Simulation summary

BaSrPtBr in P21/m was studied in r2SCAN, where its min. optical phonon freq. at Γ (imag. as negative) equals 42.43 cm⁻¹.

D022 NbGa3 ([001] axis strained uniaxially by -0.8%) was studied in HSEsol, where its min. optical phonon freq. at Γ (imag. as negative) equals 102.2 cm⁻¹.